Calculated properties

Formula & Symmetry & Method & Remark & Formation energy [eV atom⁻¹] \\
\hline
Fe2CdSi & P4/mmm & r2SCAN-L & doubtful & 0.11 \\
In3Pd4SbSn2 & P3m1, trigonal & DFT-LDA & doubtful: it includes the strain energy of another functional's geometry & -0.39 \\